Crystal  Space group  Theory  Computed Eg (direct) [eV]
monoclinic CuInGe2P4  #7  DFT (r2SCAN)  0.99
triclinic HgAlF4  #2  hybrid DFT (HSE06)  4.31